First-principles data

* La2Ni4GaP3(112) surface (P-4m2, No. 115), outermost layer NiP, subsurface La2Ni2GaP: r2SCAN meta-GGA vacuum work function 3.55 eV